surface step CH3CN* + O* → CH2CN* + OH* on the (111) face of nickel
functional: optB88-vdW//rev-vdW-DF2
remark: not checked against measurements
reaction energy (each species adsorbed separately): 0.60 eV

amorphous Al2O3 surface bearing 7.2 OH groups per nm², reaction SiH3Me → SiH2Me* + H* (SiH3Me = methylsilane), slab cell with a surface area of 1.11 nm²
functional: ωB97M-V//r2SCAN+rVV10
remark: not checked against measurements; one patch of a glass that a learned potential made; the slab has a lower form
reaction energy (from the separated reactants to the adsorbed products): 0.26 eV

bare ruthenium(0001), reaction HfCl4 → HfCl3* + Cl* at a full inhibitor layer of iodoethane (bound by EtI → C2H4* + I* + ½ H2; 2.5 per nm²), slab cell with a surface area of 1.57 nm²
functional: rev-vdW-DF2//r2SCAN+rVV10
remark: not checked against measurements; the inhibitors move aside, over an unknown barrier
reaction energy (from the separated reactants to the adsorbed products): -0.42 eV

AlHBr2* dissociation to AlHBr* + Br* at the (110) surface of molybdenum
functional: r2SCAN+rVV10//rev-vdW-DF2
remark: this method puts whole depositions too far uphill; a bond is so stretched that an adsorbate may be little more than its pieces
reaction energy (each species adsorbed separately): -0.66 eV